[transition-state theory on optB88-vdW//r²SCAN+rVV10] amorphous Al₂O₃ film surface with an areal OH density of 7.2/nm², reaction [C6H6N]* + WCl5 → Cl* + [C6H6N]WCl4 at a full inhibitor layer of aniline (bound by aniline + OH* → C6H6N* + H2O; 4.5 per nm²), less one molecule per cell,, lateral cell area 1.11 nm², under 10 Pa of gas (remark: not checked against measurements; one patch of a glass that a learned potential made; the slab has a lower form; with estimated vibrations): log10 of the net turnover frequency in s⁻¹ at 250 °C, neglecting competing reactions = -0.4, log10 of the net turnover frequency in s⁻¹ at 400 °C, neglecting competing reactions = -0.8, log10 of the net turnover frequency in s⁻¹ at 550 °C, neglecting competing reactions = -1.0
[transition-state theory on r²SCAN+rVV10] methyl-terminated amorphous SiO₂ with residual OH (2.8 Si-CH₃ and 1.4 OH per nm²), a model of SiOCH, reaction O-H* + GeCl4 → O-GeCl3* + HCl, lateral cell area 1.45 nm², under 10 Pa of gas (remark: this method missed its lab check on sticking probabilities; one patch of a glass that a learned potential made; the slab may have a lower form): log10 of the net turnover frequency in s⁻¹ at 150 °C, neglecting competing reactions = -7.4, log10 of the net turnover frequency in s⁻¹ at 250 °C, neglecting competing reactions = -6.1, log10 of the net turnover frequency in s⁻¹ at 350 °C, neglecting competing reactions = -5.2, log10 of the net turnover frequency in s⁻¹ at 450 °C, neglecting competing reactions = -4.5
[transition-state theory on r²SCAN+rVV10] bare tungsten(110), reaction Hf(MeCp)2Me(OMe) → Hf(MeCp)2(OMe)* + Me* (Hf(MeCp)2Me(OMe) = methoxo(methyl)bis(methylcyclopentadienyl)hafnium) at a full inhibitor layer of butanal (bound by butanal → C4H7O* + ½ H2; 4.0 per nm²), less one molecule per cell,, lateral cell area 1.48 nm², under 10 Pa of gas (remark: not checked against measurements; from a constrained structure, not a true saddle; the inhibitors move aside, over an unknown barrier; the product can fall back, so it assumes a further step that takes 1 s; with estimated vibrations): log10 of the net turnover frequency in s⁻¹ at 150 °C, neglecting competing reactions = -32.6, log10 of the net turnover frequency in s⁻¹ at 250 °C, neglecting competing reactions = -29.7, log10 of the net turnover frequency in s⁻¹ at 350 °C, neglecting competing reactions = -27.7
[transition-state theory on r²SCAN+rVV10] amorphous HfO2 with 6.7 OH per nm², reaction OH* + CF3COOH → O2CCF3* + H2O, 1.19 nm² cell, gas at 10 Pa (remark: this method missed its lab check on sticking probabilities; an upper limit; no saddle was found; one patch of a glass that a learned potential made; with estimated vibrations): log10 of the net turnover frequency in s⁻¹ at 150 °C, neglecting competing reactions = 4.4, log10 of the net turnover frequency in s⁻¹ at 250 °C, neglecting competing reactions = 4.3, log10 of the net turnover frequency in s⁻¹ at 350 °C, neglecting competing reactions = 4.3, log10 of the net turnover frequency in s⁻¹ at 450 °C, neglecting competing reactions = 4.3